{"compound": "CaIn2O4", "space_group": "Fd-3m", "system": "at 600 K", "method": "r²SCAN", "phonon frequency below which 50% of the heat is carried for a grain size of 100 nm [1/cm]": 70, "phonon frequency below which 90% of the heat is carried for a grain size of 100 nm [1/cm]": 208}
{"compound": "Mg₆PdO₈", "space_group": "Fm-3m, cubic", "system": "at T = 600 K", "method": "r²SCAN", "phonon frequency below which 50% of the heat is carried for a grain size of 100 nm [1/cm]": 138, "phonon frequency below which 90% of the heat is carried for a grain size of 100 nm [1/cm]": 418}
{"compound": "Al(SeO₄)F", "space_group": "C2/c, monoclinic", "system": "at T = 300 K", "method": "r²SCAN", "phonon frequency below which 50% of the heat is carried for a grain size of 100 nm [1/cm]": 105, "phonon frequency below which 90% of the heat is carried for a grain size of 100 nm [1/cm]": 361}
{"compound": "BaSr₂Bi₂", "space_group": "P-3m1, trigonal", "system": "at T = 600 K", "method": "r2SCAN+rVV10", "phonon frequency below which 50% of the heat is carried for a grain size of 100 nm [1/cm]": 32, "phonon frequency below which 90% of the heat is carried for a grain size of 100 nm [1/cm]": 60}